We ran PBE+D3(BJ) on ordered In₀.₃₇₅Ga₀.₆₂₅Te₀.₃₇₅Se₀.₆₂₅ (#156) and found that its heat of formation is -0.39 eV per atom.
When Al2 Ga1 In4 Sb7 (#160) is calculated with MACE-MPA-0 (machine-learned potential), the heat of formation is -0.12 eV per atom.
We ran DFT (LDA) on Mo1 O6 Re1 (#123) (under biaxial strain of -1% in the (001) plane) and found that its unit-cell edge length a is 5.240 Å, its length of lattice vector c is 3.746 Å, its mass density is 6.106 g/cm3, its avg. NN distance r_NN is 1.848 Å, its longest Re–neighbour distance in the first coordination sphere is 1.873 Å and its perpendicular strain ε_⊥ along the (001) normal is 0.165 %.
When ordered MoS₀.₅SeTe₀.₅ (#156) (-1.5% uniaxial strain parallel to [0001]) is calculated with B3LYP, the calculated electronic band gap is 1.17 eV.
We ran SevenNet-l3i5 (machine-learned potential) on w-aluminium nitride (-1.5% uniaxial strain parallel to [112̄0]) and found that its strain energy E_s is 2.311 meV atom⁻¹ and its σ (uniaxial, tension positive) is -4.692 GPa.
We ran DFT-PBE on Cd2 Co3 N2 Ni3 (#47) (+4.5% uniaxial strain parallel to [100]) and found that its net magnetic moment μ is 0.38 μB per atom.
We ran DFT-PBE on As2 Ga2 In1 P1 (#156) and found that its unit-cell edge length a is 4.107 Å, its length of lattice vector c is 10.12 Å, its mass density is 4.885 g/cm3 and its avg. NN distance r_NN is 2.496 Å.
When half-Heusler yttrium palladium bismuthide (+3% uniaxial strain parallel to [110]) is calculated with DFT-PBE, the strain energy E_s is 6.444 meV atom⁻¹ and the σ (uniaxial, tension positive) is 2.894 GPa.
When Bi1 Lu1 O6 Ti2 (#123) (at 6 GPa) is calculated with DFT (LDA), the change in cell volume is -2.776 %.
When beta-trigermanium tetranitride (+1.5% uniaxial strain parallel to [11̄00]) is calculated with HSE06@PBE, the calculated electronic band gap is 3.54 eV.
When ordered Sn₀.₅Ge₀.₂₅Si₀.₂₅ (#115) (under biaxial strain of -1.5% in the (001) plane) is calculated with GFN1-xTB (tight binding), the strain energy E_s is 2.798 meV atom⁻¹ and the average in-plane normal stress (+ tensile, − compressive) is -1.069 GPa.
We ran DFT-PBEsol on Lu2FeCoC2 (Pmmm) and found that its unit-cell edge length a is 3.541 Å, its cell length b is 3.603 Å, its length of lattice vector c is 6.499 Å, its mass density is 9.788 g/cm3, its avg. NN distance r_NN is 1.993 Å and its distance from iron to the closest atom in its first coordination shell is 1.802 Å.
When Co1 Mn1 Nb1 Tl1 (#216) is calculated with SevenNet-l3i5 (machine-learned potential) (remark: not the ground state), the heat of formation is 0.25 eV per atom.
We ran PBE+D3(BJ) on lithium tetrachlorogallate (#12) and found that its mass density is 2.870 g/cm3, its avg. NN distance r_NN is 2.382 Å, its unit-cell edge length a is 11.87 Å, its cell length b is 3.555 Å, its length of lattice vector c is 6.117 Å and its cell angle beta (conventional cell) is 101.5 °.
When Sr2AlNbO6 (P4/mmm) (on the lattice of Sr2FeNbO6) is calculated with hybrid DFT (HSE06), the calculated electronic band gap is 1.75 eV.
We ran GLLB-SC on 6H-zinc monosulfide and found that its CBM effective mass is 0.20 mₑ. As measured, ZnS (phase not stated) has an electron mass of 0.28 m_e (at Γ).
When Cu1 Hg1 O2 (#156) is calculated with DFT-PBE, the density of states within about 0.2 eV of the Fermi energy is 0.792 states/eV per atom and the average band velocity magnitude at E_F is 1.903 10⁵ m/s.
When O9 S1 Te2 (#65) is calculated with SCAN (remark: doubtful), the density of states within about 0.4 eV of the Fermi energy is 0.236 states/eV per atom.
When ordered Sc₀.₇₅Al₀.₁₂₅In₀.₁₂₅N (#10) (uniaxial strain ∥ [010]: +1%, transverse dimensions constant) is calculated with DFT-PBE, the calculated electronic band gap is 0.57 eV.
When Al1 As6 Ga5 (#21) (under biaxial strain of +2% in the (001) plane) is calculated with MACE-MPA-0 (machine-learned potential), the strain energy E_s is 4.881 meV atom⁻¹ and the average in-plane normal stress (+ tensile, − compressive) is 1.605 GPa.
We ran DFT-PBE on Co2 O8 Te1 W1 (#3) and found that its mass density is 6.883 g/cm3, its avg. NN distance r_NN is 1.929 Å, its unit-cell edge length a is 4.662 Å, its cell length b is 5.723 Å, its length of lattice vector c is 5.040 Å and its cell angle beta (conventional cell) is 90.72 °.
We ran vdW-DF-cx on Chevrel-phase Mo₆TlS₈ and found that its density of states within about 0.4 eV of the Fermi energy is 0.567 states/eV per atom.
When Ga1 In6 Sb7 (#160) is calculated with DFT-PBE (remark: doubtful), the density of states within about 0.4 eV of the Fermi energy is 0.057 states/eV per atom.
We ran LDA+U on tetragonal bismuth iron oxide (under biaxial strain of +0.8% in the (001) plane) and found that its hole effective mass m_h* harmonically averaged over directions is 1.986 mₑ and its max. atomic spin moment m_s is 3.981 μ_B. In experiments on unstrained BiFeO3 (R3c), the ordered moment is 3.8 μB (for Fe, approximate).